Compound; Case; Theory; Result
gaseous CHClBrI; name: bromochloroiodomethane; ωB97X-D3(BJ); "R_C–H 1.083 angstrom; R_C–Cl 1.752 angstrom; R_C–Br 1.919 angstrom; R_C–I 2.117 angstrom; angle Br-C-Cl 111 degrees; angle Br-C-H 107 degrees"
TaCl5 adsorbed on the α-quartz SiO2 (0001) surface (9.7 geminal silanols nm⁻²); molecularly adsorbed at 0.70 per nm²; r2SCAN+rVV10; "shortest bond from adsorbate Ta to surface O 2.28 angstrom; d_min(H···Cl) for O-H···Cl hydrogen bonds donated by the surface 2.17 angstrom; largest change in d(Ta–Cl) from the free to the adsorbed molecule 0.076 angstrom"